Calculated properties

crystal	symmetry	theory	remark	formation energy referenced to the Fm3̄m phases of LiCl and LiH [meV/atom]
Li₄H₃Cl	Pm3̄m	DFT-PBEsol	doubtful: the cell and its end members may not have kept one structure	126.0